Cu2SiS3, (010) film, about 11 Å thick (on the ordered crystal's own axes) | r2SCAN meta-GGA | EA 4.18 eV
Cd₄Zn₃S₅Te₂ [R3m, rhombohedral], neutral Te antisite on the Cd site (site 2 of 4), 42-atom host supercell, chemical potentials taken from the elemental phases | GAM (remark: doubtful: it includes the strain energy of another functional's geometry) | formation energy E_f 3.13 eV
Ba₄SbTe₂Br [I4/mmm, tetragonal], neutral missing Sb atom, 40-atom host supercell, chemical potentials taken from the elemental phases | GGA-PBEsol (remark: doubtful) | formation energy E_f 2.90 eV
La₂Ni₃PtGe₄ [C222, orthorhombic], Al incorporated on the Ge sublattice (site 1 of 3), substitution level 1/12 | r2SCAN meta-GGA | density of states within about 0.4 eV of the Fermi energy 0.585 states/eV per atom
Sr₂Cu [Pnma, orthorhombic] | rev-vdW-DF2 | density of states within about 0.4 eV of the Fermi energy 0.814 states/eV per atom
GaNbO4 [I-4] | DD-RSH-CAM | calculated maximum bandgap in the neighbourhood of the Fermi energy 9.313 eV | calculated electronic gap between occupied and empty levels 9.313 eV
RbLiTe [P4/nmm, tetragonal], neutral interstitial O, 48 atoms per supercell | GGA-PBEsol | calculated maximum bandgap in the neighbourhood of the Fermi energy 1.924 eV | calculated electronic gap between occupied and empty levels 1.924 eV
L12 TiCo₃, Ir incorporated on the Co sublattice, substitution level 1/24 | GGA-PBEsol | cell length a 3.544 angstrom | avg. dopant–NN distance (12 neighbors) 2.549 angstrom | volumetric strain based on volume per atom 1.381 %